Simulation summary

| Formula | Symmetry | System | Method | Remark | Result |
|---|---|---|---|---|---|
| W3MoS2Se4Te2 | P3m1 | - | r2SCAN+D3(BJ) | - | mean atomic volume 21 Å3/atom |
| Zn2SSe | I-42d | - | PET-OMat-S (machine-learned potential) | - | mean atomic volume 22 Å3/atom |
| MoCo3Nb2 | R-3m | - | PBEsol | - | B0 252 GPa |
| SrCd3Al2 | P6/mmm | on the lattice of SrAg3Al2 | SevenNet-0 (machine-learned potential) | - | elastic stiffness constant C44 31.81 GPa; ν (Hill average) 0.366; polycrystalline longitudinal elastic wave velocity vl 4.597 km s⁻¹; transverse acoustic velocity vT in polycrystalline form 2.116 km s⁻¹; Debye temperature (elastic) 255.8 K |
| Sr5N2Se2 | C2/m | (001) biaxial strain, ε = -1.5% | HSE06 | - | conduction-band effective mass 0.28 m₀ |
| Ni5Cu2 | Immm | - | EAM (force field) | - | mean atomic volume 11 Å3/atom |
| PbB2Te4 | I422 | - | MACE-MPA-0 (machine-learned potential) | - | mean atomic volume 29 Å3/atom |
| monoclinic benzene (C6H6) | - | - | r2SCAN+D3(BJ) | - | conduction-band effective mass 1.42 m₀ |
| PbFeGe | Ima2 | - | r²SCAN | - | a-axis length 5.246 Å; unit cell dimension b 6.634 Å; unit-cell edge length c 6.520 Å; ρ_calc 9.826 g cm⁻³; ⟨dNN⟩ 2.700 Å |
| GaLiS2 | I-42d | - | PET-OMat-S+D3(BJ) (machine-learned potential) | - | Voigt–Reuss–Hill shear modulus 23.59 GPa; Young's modulus E in the Hill approximation 61.07 GPa; elastic stiffness constant C11 70.29 GPa; elastic stiffness constant C12 33.69 GPa; elastic stiffness constant C13 42.51 GPa; elastic stiffness constant C33 67.97 GPa |
| C4H14Br2CoN2O6 | P21/c | - | r²SCAN | without LO-TO splitting | highest optical phonon frequency at Γ 3600 cm-1 |
| Al4CuLaGe2 | R-3m | - | vdW-DF | - | computed electronic band gap 0.0 eV |
| Cu3Nb | Fm-3m | - | PET-MAD-S 1.6 (machine-learned potential) | - | heat of formation 0.1 eV per atom |
| C22H24O4 | P-1 | - | LDA | - | conduction-band effective mass 3.17 m₀ |
| Pb3O4 | Pbam | (001) biaxial strain, ε = -1% | r²SCAN | - | conduction-band effective mass 0.55 m₀ |
| Nb5Ir | C2/m | - | r²SCAN | - | Debye temperature (elastic) 347.5 K |
| SnS2 | R-3m | at 2 GPa | r²SCAN | - | hole effective mass (harmonic mean over directions) 0.670 m₀ |
| TiZrHf2N4 | Pmmm | - | HSE12s | without LO-TO splitting | highest optical phonon frequency at Γ 594 cm-1 |
| Mn2MoN | R-3m | - | r²SCAN | not the ground state | density of states within about 0.2 eV of the Fermi energy 0.616 states/eV per atom; Fermi-surface average of vF 3.434 10⁵ m/s; spin polarization near the Fermi level -5.85 %; largest on-site spin moment 2.521 μ_B |
| ScHfIn | P4/nmm | - | r²SCAN | - | ρ_calc 7.942 g cm⁻³; ⟨dNN⟩ 3.023 Å; a-axis length 4.249 Å; unit-cell edge length c 7.836 Å; average nearest-neighbor distance at the 9-coordinate In site 3.042 Å |
| Cs2NaFeF6 | Fm-3m | - | MACE-MPA-0 (machine-learned potential) | - | Voigt–Reuss–Hill shear modulus 17.39 GPa; Young's modulus E in the Hill approximation 45.14 GPa; elastic stiffness constant C11 50.04 GPa; elastic stiffness constant C12 30.71 GPa; elastic stiffness constant C44 25.76 GPa; ν (Hill average) 0.297 |
| CrRu2Rh6 | C2/m | +2.4% biaxial strain in the (001) plane | MS-PBEl | - | density of states within about 0.2 eV of the Fermi energy 1.109 states/eV per atom |
| SnTi2Hf2S10 | C2/m | - | r2SCAN+D3(BJ) | - | a-axis length 21.91 Å; unit cell dimension b 3.547 Å; unit-cell edge length c 8.469 Å; ρ_calc 4.653 g cm⁻³; ⟨dNN⟩ 2.462 Å; ∠(a, c) of the conventional cell 104.7 ° |
| Pd4Ag2MgZn | P4/mmm | - | HSE06 | - | mean atomic volume 16 Å3/atom |